MgCdPbHgSe4 in I-4, at 6 GPa / HSE06 / cell volume per atom 27.8 Å³ per atom
Co2Al3 in I4/mmm, at p = 1.5 GPa / PBEsol / net magnetic moment μ 0.20 Bohr magnetons per atom
LaYCu2O4 in P-3m1 / SCAN / ΔH_f -2.60 eV per atom
ordered AgIn0.5Ga0.5O2 in P-3m1 / r2SCAN / cell volume per atom 13.4 Å³ per atom
AuGaOS in P21/c / WC / computed band gap 1.61 eV
IrTl2SbO8 in Cmmm / LDA (remark: doubtful: the smearing may have much effect on the result) / net magnetic moment μ 0.06 Bohr magnetons per atom
CaTaNO2 in P4mm / HISS+SOC / lowest zone-center optical phonon frequency (negative if imaginary) 137.4 cm-1
TiCo2Al in P4/mmm, on the lattice of TiRu2Al / r2SCAN / net magnetic moment μ 0.31 Bohr magnetons per atom [lab value: unstrained TiCo2Al (L2_1, Fm-3m): saturation moment per atom 0.175 μB]